Calculated properties

Ru(0001), with a quarter layer of O in hcp hollows (2×2), surface Ru atom (bonded to H and 9 Ru, and to As of the adsorbate; 1.1 Å below the adsorbate-free surface's top heavy atom) beside reacted AsH3 (split into As (on Ru) and 3 × H (on Ru)), coverage 0.99 per nm² | RPBE ΔSCF on r2SCAN+rVV10 geometries (remark: its lab check passed, but had no case like this; other products may be lower) | Ru 3d5/2 BE (vs. E_F, one-point calibration to experiment) 279.64 eV | E_B(Ru 3d5/2) − E_B(substrate Ru 3d5/2) -0.36 eV